Simulation summary

DFT (r2SCAN) run on MgCu3Au4 [I4/mmm], (114) surface finished: vacuum work function = 4.7 eV
r2SCAN+rVV10 run on tetragonal NdGaSi(1 1 0) [I41md] finished: vacuum work function = 3.9 eV
DFT (r2SCAN) run on orthorhombic NbVP(1 0 1) [Pnma] finished: vacuum work function = 4.0 eV
DFT (r2SCAN) run on orthorhombic Ti3PtC(0 1 1) [Cmcm] finished: vacuum work function = 4.0 eV
r2SCAN+rVV10 run on hexagonal Zr5Sb3(11-22) [P63/mcm] finished: vacuum work function = 3.8 eV
r2SCAN+rVV10 run on Cu3Au-type Pt3Sn(2 1 1) finished: vacuum work function = 5.0 eV
DFT (r2SCAN) run on tetragonal Pt5SiSb(1 0 2) [P4/mmm] finished: vacuum work function = 5.0 eV
DFT (r2SCAN) run on ZrCuGe [Pnma], (013) surface finished: vacuum work function = 4.1 eV
DFT (r2SCAN) run on orthorhombic Ti2Si3(1 0 1) [Fmmm] finished: vacuum work function = 4.6 eV
DFT (r2SCAN) run on B20 PtAl [P213], (201) surface finished: vacuum work function = 4.9 eV
DFT (r2SCAN) run on tetragonal Ti2AuAl(2 1 3) [I4/mmm] finished: vacuum work function = 4.0 eV
DFT (r2SCAN) run on Er3CuAu2Al3 [P-62m], (10-10) surface finished: vacuum work function = 3.4 eV
DFT-PBEsol run on rhombohedral BaCu4As2(10-11) [R-3m] finished: vacuum work function = 3.7 eV
DFT (r2SCAN) run on orthorhombic Fe5Ni3(2 0 1) [Cmmm] finished: vacuum work function = 4.4 eV
r2SCAN+rVV10 run on tetragonal NaSn4Se5(0 0 1) [I4/m] finished: vacuum work function = 4.5 eV
DFT (r2SCAN) run on trigonal V2Au4C(0001) [P-3m1] finished: vacuum work function = 4.9 eV
DFT (r2SCAN) run on orthorhombic ThBi2(1 0 1) [Pnma] finished: vacuum work function = 3.6 eV
DFT (r2SCAN) run on Nb3W [Fm-3m], (331) surface finished: vacuum work function = 4.2 eV
DFT (r2SCAN) run on hexagonal Lu2CoAl3(10-12) [P63/mmc] finished: vacuum work function = 3.5 eV
r2SCAN+rVV10 run on epsilon-Hf3N2(01-12) finished: vacuum work function = 3.7 eV
DFT (r2SCAN) run on rhombohedral Ta8Ir(3-1-21) [R-3] finished: vacuum work function = 3.8 eV
DFT (r2SCAN) run on tetragonal Fe3CoAl4(1 1 0) [P4/mmm] finished: vacuum work function = 4.6 eV
DFT-PBEsol run on Pd13Al2 [P-1], (1-21) surface finished: vacuum work function = 5.2 eV
DFT (r2SCAN) run on MgTi4Co5 [P4/mmm], (110) surface finished: vacuum work function = 4.2 eV